DFT results

1. ScIn3S6 [R3]: r²SCAN largest Pockels coefficient 1.32 pm/V, largest n3r 28.6 pm/V, largest n3r over the permittivity along the field 1.55 pm/V